At the r2SCAN level, hexagonal PdSi3Y2 in P6/mmm, hexagonal shows a nearest neighbours (Si–Si) of 2.34 Å, a nearest neighbours (Pd–Si) of 2.35 Å, a nearest neighbours (Y–Si) of 3.10 Å and a nearest neighbours (Y–Pd) of 3.11 Å. According to r2SCAN, Ba5AgP in P21/m has a volume of 46.6 Å³/atom. At the HSE06 level, monoclinic BeBr4InLi in P21/m, monoclinic shows a calculated least direct gap of 4.48 eV and a calculated band gap with spin-orbit coupling of 4.11 eV. According to r2SCAN, TiNi4Al3 in P4/mmm has a states at the Fermi level of 0.53 per eV per atom. According to r2SCAN, monoclinic SrSnO3 (strontium tin oxide) in C2/m, monoclinic has a formation energy of -2.36 eV/atom. According to r2SCAN+U, cubic Ba2CoO6U in Fm-3m, cubic has a mean spins with what they induce (Co) of 3 μB. According to r2SCAN, YSn in Pnma has a mean Bader basin volume (Y) of 18.4 Å³ and a mean Bader basin volume (Sn) of 36.6 Å³. According to r2SCAN, rhombohedral CuKO8Ru2 in R-3, rhombohedral has a site moments (Cu) of -0.41 μB and a site moments (Ru) of 0.51 μB. At the r2SCAN+rVV10 level, monoclinic GeLa6Te5 in C2/m, monoclinic shows a states at the Fermi level of 0.52 per eV per atom. At the r2SCAN level, tetragonal BaGa2Pd2 in I4/mmm, tetragonal shows a states at the Fermi level of 0.55 per eV per atom. According to r2SCAN, tetragonal BaGaGeZn2 in I4mm, tetragonal has a mean Bader basin volume (Ba) of 25.7 Å³, a mean Bader basin volume (Zn) of 18.0 Å³, a mean Bader basin volume (Ga) of 21.5 Å³ and a mean Bader basin volume (Ge) of 25.3 Å³. At the r2SCAN+rVV10 level, orthorhombic ClHg2I3 in Pmm2, orthorhombic shows a mean electron effective mass of 0.23 m_e. At the HSE06 level, triclinic C12H9CdCl2N3 in P-1, triclinic shows a calculated least direct gap of 3.43 eV and a calculated band gap with spin-orbit coupling of 3.43 eV. At the r2SCAN level, VW2Cr in Fm-3m shows a calculated band gap with spin-orbit coupling of 0.00 eV. According to r2SCAN+rVV10, monoclinic Br7Cs4Ga in C2, monoclinic has an energy above hull of 84 meV/atom, a cohesive energy of 3.03 eV/atom and a density of 3.96 g/cm³. At the r2SCAN level, rhombohedral BiGd3O14Pb4 in R-3m, rhombohedral shows a mean electron effective mass of 0.57 m_e.